First-principles data

SevenNet-l3i5 (machine-learned potential) gives CuNiRu2 [No. 123] (remark: without LO-TO splitting) a top optical phonon of 273 cm⁻¹.
PET-OMat-S (machine-learned potential) gives Cu3Ni4Ti [No. 139] (remark: without LO-TO splitting) a top optical phonon of 276 cm⁻¹.
PET-MAD-S 1.6 (machine-learned potential) gives TiZr2HfN4 [No. 156] (remark: without LO-TO splitting) a top optical phonon of 656 cm⁻¹.
PET-MAD-S 1.6 (machine-learned potential) predicts that Ta3W4 [I4/mmm] (remark: without LO-TO splitting) has a top optical phonon of 181 cm⁻¹.
MACE-MPA-0 (machine-learned potential) predicts that Cu2PS4 [No. 121] (remark: without LO-TO splitting) has a top optical phonon of 426 cm⁻¹.
PET-MAD-S 1.6 (machine-learned potential) gives Zn4CdSe4Te [No. 160] (remark: without LO-TO splitting) a top optical phonon of 233 cm⁻¹.
PET-OMat-S (machine-learned potential) predicts that TiNbMo4 [Cmmm] (remark: without LO-TO splitting) has a top optical phonon of 254 cm⁻¹.
PET-OMat-S (machine-learned potential) predicts that Ni2PtRu [No. 123] (remark: without LO-TO splitting) has a top optical phonon of 257 cm⁻¹.